{"formula": "SiC3", "sg": "Imm2, #44", "xc": "PBEsol", "vt (polycrystal) [km s⁻¹]": 8.891, "Debye temperature from elastic wave velocities [K]": 1451}
{"formula": "Ge2Si", "sg": "P3m1, #156", "case": "neutral missing Si atom (v_Si) (site 1 of 2), Ge-rich environment, 24 atoms per supercell", "xc": "PBEsol", "remark": "doubtful: it includes the strain energy of another functional's geometry", "formation energy [eV]": 2.3}
{"formula": "FeMn", "sg": "P4/mmm, #123", "xc": "PBE", "remark": "doubtful", "calculated band gap [eV]": 0.0}
{"formula": "CrCoS2Br2", "sg": "Pmm2, #25", "case": "2D slab, 1L nanosheet", "xc": "rVV10", "mean distance to the closest neighbouring atom [Å]": 2.379, "thickness between the outermost atoms [Å]": 5.597, "a [Å]": 3.488, "b-axis lattice constant [Å]": 4.630}